Calculated properties

DFT (PBEsol) gives PdAl2 in Fm-3m, No. 225 (remark: not checked against measurements) a ballistic conductance per area (across the (001) plane) of 0.969 ×10¹⁵ S/m², a ballistic conductance per area (across the (110) plane) of 0.928 ×10¹⁵ S/m², a ballistic conductance per area (across the (111) plane) of 0.981 ×10¹⁵ S/m² and a ballistic conductance per area (mean over all planes) of 0.960 ×10¹⁵ S/m². r2SCAN with spin–orbit coupling predicts that YNiSi in Pnma (r2SCAN structure, axes b < a < c) has a ballistic conductance per area (across the (001) plane) of 0.370 ×10¹⁵ S/m², a ballistic conductance per area (across the (100) plane) of 0.362 ×10¹⁵ S/m², a ballistic conductance per area (across the (010) plane) of 0.631 ×10¹⁵ S/m², a ballistic conductance per area (across the (110) plane) of 0.569 ×10¹⁵ S/m², a ballistic conductance per area (across the (101) plane) of 0.370 ×10¹⁵ S/m² and a ballistic conductance per area (across the (011) plane) of 0.589 ×10¹⁵ S/m². LAK predicts that CsCl-type TiRh (remark: not checked against measurements; the lattice has imaginary phonons at 295 K in one or more functionals) has a ballistic conductance per area (across the (001) plane) of 1.36 ×10¹⁵ S/m², a ballistic conductance per area (across the (110) plane) of 1.38 ×10¹⁵ S/m², a ballistic conductance per area (across the (111) plane) of 1.40 ×10¹⁵ S/m² and a ballistic conductance per area (mean over all planes) of 1.38 ×10¹⁵ S/m². DFT (r2SCAN) predicts that Y3AlC3 in Pmma, No. 51 (crystal structure from r2SCAN, cell edges b, a, c in order of increasing length) (remark: without dispersion, so weakly bound layers or chains may lie too far apart) has a ballistic conductance per area (across the (111) plane) of 0.349 ×10¹⁵ S/m².